Simulation summary

2H-AlN, Na replacing Al, charge +2, spin 1, about C3v symmetry, nucleus: Na with 4 N at 2.21 to 2.28 Å, part of the defect, 2.21 Å from the atom with the most spin / hybrid DFT (HSE06) (remark: the ground state is unsure; may be spin-contaminated; the isotropic part lacks core polarization) / ²³Na isotropic hyperfine coupling constant: 66.0 MHz / ²³Na axial hyperfine parameter b (with A∥ = a + 2b): -10.7 MHz